Simulation summary

1. orthorhombic F8 Lu1 Rh1 (Cccm): r2SCAN largest site-resolved magnetic moment 0.96 μ_B, μ_0M 0.00 T, min(E_non-FM) − E_FM -2 meV per magnetic atom
2. CsCuCl3 (P-1): r2SCAN+rVV10 (remark: the magnetic order is undecided) net magnetic moment μ 0.1 μ_B/atom
3. tetragonal Ba1 N2 Zr1 (P4/nmm): r2SCAN net magnetic moment μ 0.0 μ_B/atom
4. tetragonal Ca1 Ni2 P2 (I4/mmm): PBE calculated band gap E_g 0.0 eV
5. tetragonal H4 Pt1 Rb2 (I4/mmm): r2SCAN mean atomic volume 21 Å^3/atom
6. triclinic Br1 I5 Pb3 (P-1): PBE calculated density 3.70 g/cc, energy relative to competing phases 18 meV per atom, cohesive energy (E_coh) 2.56 eV/atom
7. tetragonal Co1 Ir4 Os4 (I4/mmm): PBE calculated density 20.88 g/cc, energy relative to competing phases 48 meV per atom, cohesive energy (E_coh) 7.51 eV/atom, density of states at the Fermi level 0.73 per eV per atom
8. trigonal C2 K1 Pt1 Rb1 (P-3m1): HSE06 calculated lowest direct bandgap 1.78 eV